DFT results

Formula	Symmetry	Case	Theory	Remark	Result
wurtzite gallium nitride	P63mc	oxygen substituting for nitrogen complexed with interstitial fluorine, charge 0, atom: Ga with 1 F at 1.89 Å and 3 N at 1.91 to 1.93 Å, 1.9 Å from the defect	r2SCAN ΔSCF	such values missed their lab check, which had only other elements	Ga 2p core-level binding energy shift from the defect-free crystal 0.55 eV; initial-state Ga 2p binding-energy shift with respect to the pristine crystal 0.43 eV; core-hole screening component of the gallium 2p XPS chemical shift vs. the defect-free crystal 0.12 eV
non-crystalline In-Ga oxide of metal composition In:Ga = 1:1	-	O atom (bonded to 1 In and 2 Ga; 2.86 Å from the defect) at an O vacancy (charge 0; the missing O was bonded to 1 In and 3 Ga; nearest metals In at 1.5 Å, Ga at 1.6 Å, Ga at 2.7 Å, Ga at 2.7 Å and Ga at 3.1 Å)	r²SCAN	such values missed their lab check; a learned potential made the glass; includes a lasting rearrangement of the glass; the sign means little, as η is near 1	¹⁷O quadrupolar coupling constant C_Q 5.08 MHz; EFG asymmetry parameter η 0.95
a-SiOCN (11 at.% H, Si40O40N18C10H14 supercell)	-	one NH3 molecule, saddle-point configuration at the bottleneck of a single glass model, ring made of 10 Si, 4 C and 6 O, centered 1.13 Å from the nearest atom of the undeformed glass, closest gas–glass pair H–H at 1.95 Å	r2SCAN+rVV10	the glass is a bond-switching model	net charge of the molecule from Bader analysis 0.02 e; maximum intramolecular bond distance 1.019 Å; displacement of the most displaced atom of the amorphous host 1.54 Å; ΔE_strain of the amorphous host 0.61 eV
elementary step CH3C(O)O* + * → CH2C(O)O* + H* on Ir(111)	-	-	harmonic transition-state theory on rev-vdW-DF2	this method missed its lab check on barriers	log10 kf(200 °C) in s⁻¹ -0.1; log10 kf(300 °C) in s⁻¹ 2.1; log10 kf(400 °C) in s⁻¹ 3.6; lg(k_rev/s⁻¹) at 300 °C, site-normalised, unit coverages 5.6
amorphous HfO2 with 6.7 OH per nm²	-	reaction Ru(tmm)(CO)3 → Ru(tmm)(CO)2* + CO (Ru(tmm)(CO)3 = tricarbonyl(trimethylenemethane)ruthenium) at a full inhibitor layer of 3-hexyne (bound by hexyne + H* → C6H11*; 2.5 per nm²), less one molecule per cell,, 1.19 nm² cell	r2SCAN+rVV10	not checked against measurements; one patch of a glass that a learned potential made	transition-state energy relative to the separated reactants 1.25 eV; reaction barrier from the adsorbed state 2.04 eV; shift of the transition-state energy by the inhibitor, inhibited less uninhibited surface, each at its best site 0.54 eV; E(adsorbed products) − E(separated reactants) 1.06 eV; overall reaction energy, separated reactants to separated products 1.18 eV
clean (111) facet of Cu	-	reaction Hf(NMe2)4 → Hf(NMe2)3* + NMe2* (Hf(NMe2)4 = tetrakis(dimethylamido)hafnium) at a full inhibitor layer of hexafluoroacetylacetone (enol) (bound by Hhfac → C5HO2F6* + ½ H2; 2.7 per nm²), less one molecule per cell,, in-plane cell area 1.48 nm², pressure of the gas 10 Pa	transition-state theory on r2SCAN+rVV10	not checked against measurements; the inhibitors move aside, over an unknown barrier; the product can fall back, so it assumes a further step that takes 1 s; with estimated vibrations	log10 of the net turnover frequency in s⁻¹ at 150 °C, neglecting competing reactions -19.9; log10 of the net turnover frequency in s⁻¹ at 250 °C, neglecting competing reactions -19.6; log10 of the net turnover frequency in s⁻¹ at 350 °C, neglecting competing reactions -19.4
CH2* + O* → CH* + OH* step on the (10-15) surface of Ru	-	-	r2SCAN+rVV10//rev-vdW-DF2	not checked against measurements	reaction energy for separately adsorbed reactants and products -0.22 eV
gas-phase dissociation ZrF4(NMe3) → ZrF4 + NMe3	-	-	PBE0-D3(BJ)//ωB97X-D3(BJ)	not checked against measurements	bond dissociation energy at 0 K 1.08 eV
amorphous SiO2 surface with an OH density of 4.1 nm⁻²	-	bis(cyclopentadienyl)dihydridomolybdenum adsorbed on a full inhibitor layer of bis(dimethylamino)dimethylsilane (bound by SiMe2(NMe2)2 + H* → SiC4H12N* + C2H7N; 2.1 per nm²), 1.45 nm² periodic slab model	transition-state theory on ωB97M-V//r2SCAN+rVV10	not checked against measurements; one patch of a glass that a learned potential made; the slab has a lower form; with estimated vibrations	activation energy for molecular desorption from the Arrhenius equation at 250 °C 0.79 eV; log10[k_des,mol (s⁻¹)] at 150 °C 7.6; log10[k_des,mol (s⁻¹)] at 250 °C 9.4; log10[k_des,mol (s⁻¹)] at 350 °C 10.6
dissociation of adsorbed SiCl2I into adsorbed SiCl2 and I on the Co/Si-terminated CoSi(100) surface	-	-	RPBE//rev-vdW-DF2	the top lies below the separated reactants or products	forward activation barrier from the adsorbed reactant 0.08 eV
clean anatase-TiO2(101) slab	-	Cl atom (in Cl3MoO; bonded to Mo, and to Ti of the surface) of reacted MoOCl4 (split into Cl3MoO (on O and Ti) and Cl (on Ti)), surface concentration Γ = 0.86 nm⁻²	r2SCAN+rVV10	other products may be lower	chlorine–molybdenum bond length 2.50 Å; d(Cl–Ti_surf) 2.57 Å; vertical offset Δz from the highest non-H atom of the pre-adsorption surface 1.6 Å
silicon-I	-	aluminum–vacancy pair, charge -1, spin 1, about D3d symmetry, nucleus: Si with 3 Si at 2.35 to 2.41 Å and 1 Al at 2.76 Å, with the most spin, mean of 6 alike	PBEsol on HSE06 geometries	the ground state is unsure	atomic spin population (Voronoi partitioning) 0.138 electrons